DFT results

[hybrid DFT (HSE06)] monoclinic HfO2 (P21/c, no. 14), (Sr_{Hf} + H_{i}) complex, charge 0, spin 1/2, about C1 symmetry, nucleus: O with 1 O at 2.08 Å and 4 Hf at 2.18 to 2.44 Å, 2.08 Å from the atom with the most spin (remark: this charge is never the stable one): smallest-magnitude principal value of the ¹⁷O hyperfine tensor = -14.1 MHz, ¹⁷O A-tensor eigenvalue of intermediate magnitude = -15.1 MHz, oxygen-17 hyperfine interaction tensor eigenvalue farthest from zero = -216 MHz, A_iso^core(¹⁷O) = 57.2 MHz
[hybrid DFT (HSE06)] corundum (Al2O3), (N_{O} + Zr_{Al}) complex, charge +1, spin 1/2, about C1 symmetry, nucleus: O with 4 Al at 1.85 to 2.02 Å, 2.62 Å from the atom with the most spin: smallest-magnitude principal value of the ¹⁷O hyperfine tensor = -7.60 MHz, ¹⁷O A-tensor eigenvalue of intermediate magnitude = -7.62 MHz, oxygen-17 hyperfine interaction tensor eigenvalue farthest from zero = -30.9 MHz, A_iso^core(¹⁷O) = 6.05 MHz